Computed values

r2SCAN meta-GGA run on Sr₂Au₂Sn (space group #15) finished: field gradient Vzz (Au) = 40.5 ×10²¹ V/m², field gradient's asymmetry (Au) = 0.31
r2SCAN+rVV10 run on SrPt₄Bi₁₂ (space group #204) finished: field gradient Vzz (Pt) = 1.05 ×10²¹ V/m², field gradient's asymmetry (Pt) = 0.00
r2SCAN meta-GGA run on CaAuGa2Al (space group Imm2) finished: field gradient Vzz (Au) = -18.4 ×10²¹ V/m², field gradient's asymmetry (Au) = 0.03
r2SCAN meta-GGA run on La3Rh7Pt2 (space group R-3m) finished: field gradient Vzz (Pt) = -13.2 ×10²¹ V/m², field gradient's asymmetry (Pt) = 0.00
r2SCAN+U+rVV10 run on Cu₂HgBr₆ (space group #15) finished: field gradient Vzz (Hg) = -15.9 ×10²¹ V/m², field gradient's asymmetry (Hg) = 0.01
r2SCAN meta-GGA run on Ti₂Co₂Pt (space group #63) finished: field gradient Vzz (Pt) = -20.5 ×10²¹ V/m², field gradient's asymmetry (Pt) = 0.25
r2SCAN meta-GGA run on Sr₂Au (space group #62) finished: field gradient Vzz (Au) = -6.34 ×10²¹ V/m², field gradient's asymmetry (Au) = 0.95, quadrupole coupling size (Au) = 83.9 MHz, highest NQR line (Au) = 47.9 MHz
r2SCAN+rVV10 run on Ba₂Pd₄PtBi₃ (space group #115) finished: field gradient Vzz (Pt) = 5.53 ×10²¹ V/m², field gradient's asymmetry (Pt) = 0.00
r2SCAN meta-GGA run on Ta₆MoIr (space group #139) finished: field gradient Vzz (Ir) = 2.56 ×10²¹ V/m², field gradient's asymmetry (Ir) = 0.00
r2SCAN meta-GGA run on Ti₄PdAu (space group #123) finished: field gradient Vzz (Au) = -21.5 ×10²¹ V/m², field gradient's asymmetry (Au) = 0.00
r2SCAN meta-GGA run on Pd₃AuAs₈ (space group #148) finished: field gradient Vzz (Au) = -1.29 ×10²¹ V/m², field gradient's asymmetry (Au) = 0.00, quadrupole coupling size (Au) = 17.1 MHz, highest NQR line (Au) = 8.55 MHz
r2SCAN meta-GGA run on LaPtCuGa5 (space group Imm2) finished: field gradient Vzz (Pt) = 3.62 ×10²¹ V/m², field gradient's asymmetry (Pt) = 0.25
r2SCAN meta-GGA run on Nb₂V₃Ir (space group #194) finished: field gradient Vzz (Ir) = -11.8 ×10²¹ V/m², field gradient's asymmetry (Ir) = 0.00, quadrupole coupling size (Ir) = 232 MHz, highest NQR line (Ir) = 116 MHz